Simulation summary

Zr3CdAl3 [P-6m2], no spin / r2SCAN / atomic volume: 19.5 Å^3/atom
orthorhombic BiAuK₂ [Cmcm, orthorhombic] / r²SCAN+rVV10 / bulk modulus B: 19 GPa
monoclinic CeLa₂O₅ [P2₁/m, monoclinic] / r2SCAN / calculated electronic band gap: 2.20 eV
rhombohedral NiMgF₆ [R3̄, rhombohedral] / r²SCAN+U / mass per unit volume: 3.73 g cm⁻³ / energy relative to competing phases: -45 meV per atom